Calculated properties

| compound | symmetry | case | theory | remark | result |
|---|---|---|---|---|---|
| diamond cubic Si | Fd-3m | Sb on Si's site next to interstitial H, charge 0, C3v symmetry, local vibrational mode: the highest of 2, mainly a stretch of Si-H | DFT-r2SCAN | - | proportion of the vibrational mode's kinetic energy localised on the hydrogen of the defect 0.98; fractional contribution to the mode kinetic energy from a Si neighbour 1.56 Å away from the H of the defect 0.02; vibration angle of the defect's H atom from a ⟨111⟩ direction 0 degrees |
| alpha-quartz SiO$_2$ | - | boron on the silicon site paired with the hydrogen interstitial, charge 0, C1 symmetry, local vibrational mode: the 7th highest of 7, in a phonon gap | DFT-r2SCAN | may lie within the host's longitudinal optical band | modal KE fraction (nearby Si, higher value of 2) 0.26; fractional contribution to the mode's kinetic energy from the larger contributor of 2 oxygen atoms 1.37 Å from the defect's boron 0.21; proportion of the vibrational mode's kinetic energy localised on the boron of the defect 0.17; mode kinetic energy fraction on the smaller contributor of 2 nearby Si atoms 0.12; proportion of the vibrational mode's kinetic energy carried by an O neighbour 1.37 Å away from the B of the defect (lesser share of 2 such neighbours) 0.10; fraction of the mode's kinetic energy on one O atom 0.97 Å from the defect H atom 0.02 |
| 4H-SiC | - | chlorine on the carbon site paired with the nitrogen interstitial, 4H polytype, charge 0, Cs symmetry, local vibrational mode: the only one found about its light atoms | DFT-r2SCAN | - | proportion of the vibrational mode's kinetic energy localised on the nitrogen of the defect 0.72; modal KE fraction (nearby C, higher value of 2) 0.07; fractional contribution to the mode kinetic energy from a Si neighbour 1.69 Å away from the N of the defect 0.06; mode kinetic energy fraction on the smaller contributor of 2 nearby C atoms 0.06; fractional contribution to the mode kinetic energy from a Si neighbour 1.70 Å away from the N of the defect 0.06; angle of the mode eigenvector to the crystallographic c axis at the defect's nitrogen atom 90 degrees |
| beta-Si$_3$N$_4$ | P6$_3$/m, No. 176 | aluminum on the silicon site paired with antisite silicon on the nitrogen sublattice, charge +4, Cs symmetry, local vibrational mode: the 3rd highest of 3, mostly of atoms other than the defect's Al, in a phonon gap | DFT-r2SCAN | may lie within the host's longitudinal optical band | fractional contribution to the mode's kinetic energy from the larger contributor of 2 nitrogen atoms 1.98 Å from the defect's aluminum 0.23; mode KE fraction on one nearby N 0.16; fraction of the mode's kinetic energy on one N atom 2.02 Å from the defect Al atom 0.16; proportion of the vibrational mode's kinetic energy carried by an N neighbour 1.98 Å away from the Al of the defect (lesser share of 2 such neighbours) 0.10; mode KE fraction on one nearby Si 0.03 |
| β-Ga$_2$O$_3$ | - | nitrogen on the oxygen site, charge +2, at a 3-fold site of O, C1 symmetry, local vibrational mode: the only one, mainly a stretch of O-N | DFT-r2SCAN | - | proportion of the vibrational mode's kinetic energy localised on the nitrogen of the defect 0.56; fraction of the mode's kinetic energy on one O atom 1.37 Å from the defect N atom 0.43 |
| monoclinic HfO2 | P21/c | Si on Hf's site next to interstitial F, charge -1, C1 symmetry, local vibrational mode: the 3rd highest of 4 | DFT-r2SCAN | - | fractional contribution to the mode's kinetic energy from the larger contributor of 2 oxygen atoms 1.60 Å from the defect's silicon 0.42; proportion of the vibrational mode's kinetic energy localised on the silicon of the defect 0.22; proportion of the vibrational mode's kinetic energy carried by an O neighbour 1.60 Å away from the Si of the defect (lesser share of 2 such neighbours) 0.18; proportion of the vibrational mode's kinetic energy localised on the fluorine of the defect 0.10; fraction of the mode's kinetic energy on one O atom 1.63 Å from the defect Si atom 0.05 |
| c-In$_2$O$_3$ | - | fluorine interstitial paired with the hydrogen interstitial, charge 0, C1 symmetry, local vibrational mode: the 6th highest of 6, mostly of atoms other than the defect's H and F | DFT-r2SCAN | may lie within the host's longitudinal optical band | fraction of the mode's kinetic energy on one O atom 0.98 Å from the defect H atom 0.31; largest single-atom fractional contribution to the kinetic energy of the mode among 3 nearby oxygen atoms 0.23; normalized kinetic energy distribution (KED) weight of the O atom contributing 2nd most to the mode out of 3 nearby 0.06; modal KE fraction (nearby O, 3rd highest value of 3) 0.05; proportion of the vibrational mode's kinetic energy localised on the hydrogen of the defect 0.03 |
| gallium nitride GaN | - | iron on the gallium site paired with silicon on the gallium site, charge +1, C1 symmetry, local vibrational mode: the highest of 7, mainly a stretch of N-Si | DFT-r2SCAN | may lie within the host's longitudinal optical band | fraction of the mode's kinetic energy on one N atom 1.77 Å from the defect Si atom 0.60; proportion of the vibrational mode's kinetic energy localised on the silicon of the defect 0.22; angle of the mode eigenvector to the crystallographic c axis at the defect's silicon atom 77 degrees |
| monoclinic ZrO2 | P21/c | Nb on Zr's site next to Si on Zr's site, charge -1, C1 symmetry, local vibrational mode: the 2nd highest of 2, mainly a stretch of O-Si | DFT-r2SCAN | - | fraction of the mode's kinetic energy on one O atom 1.65 Å from the defect Si atom 0.62; proportion of the vibrational mode's kinetic energy localised on the silicon of the defect 0.26; fraction of the mode's kinetic energy on one O atom 1.70 Å from the defect Si atom 0.04 |
| indium gallium zinc oxide InGaZnO$_4$ | P2/m, No. 10 | aluminum on the gallium site paired with a missing oxygen atom, Ga and Zn ordered in rows, charge +2, C1 symmetry, local vibrational mode: the 2nd highest of 4 | DFT-r2SCAN | the structure may be metastable in r2SCAN | proportion of the vibrational mode's kinetic energy localised on the aluminum of the defect 0.35; fractional contribution to the mode's kinetic energy from the larger contributor of 2 oxygen atoms 1.76 Å from the defect's aluminum 0.31; proportion of the vibrational mode's kinetic energy carried by an O neighbour 1.76 Å away from the Al of the defect (lesser share of 2 such neighbours) 0.26 |
| alpha-Al2O3 | R-3c | C on Al's site next to a vacancy of Al, charge -2, C3 symmetry, local vibrational mode: the highest of 2, 2-fold degenerate | DFT-r2SCAN | - | proportion of the vibrational mode's kinetic energy localised on the carbon of the defect 0.74; highest single-atom kinetic energy fraction of the mode among 3 O neighbors at 1.29 Å from the defect C atom 0.08; proportion of the vibrational mode's kinetic energy carried by an O neighbour 1.29 Å away from the C of the defect (2nd greatest share of 3 such neighbours) 0.08; fractional contribution to the mode's kinetic energy from the 3rd largest contributor of 3 oxygen atoms 1.29 Å from the defect's carbon 0.08 |
| zinc-blende SiGe | F-43m | interstitial H next to interstitial O, an ordered alloy, charge -1, Cs symmetry, local vibrational mode: the 2nd highest of 8, shared by the defect's O and H | DFT-r2SCAN | - | proportion of the vibrational mode's kinetic energy localised on the hydrogen of the defect 0.64; proportion of the vibrational mode's kinetic energy localised on the oxygen of the defect 0.29; fractional contribution to the mode kinetic energy from a Si neighbour 1.60 Å away from the H of the defect 0.06; vibration angle of the defect's H atom from a ⟨100⟩ direction 26 degrees |
| gallium phosphide GaP | - | interstitial phosphorus, charge +1, Cs symmetry, local vibrational mode: the 6th highest of 6 found about its light atoms, mostly of atoms other than the defect's P, in a phonon gap | DFT-r2SCAN | further local modes may be missing | proportion of the vibrational mode's kinetic energy localised on the phosphorus neighbour with the greater share among the 2 at 2.19 Å from the defect's phosphorus 0.32; fractional contribution to the mode kinetic energy from the lesser contributor of 2 phosphorus atoms 2.19 Å from the defect's phosphorus 0.31; modal KE fraction (nearby Ga, higher value of 2) 0.10; mode kinetic energy fraction on the smaller contributor of 2 nearby Ga atoms 0.09; proportion of the vibrational mode's kinetic energy localised on the phosphorus of the defect 0.05 |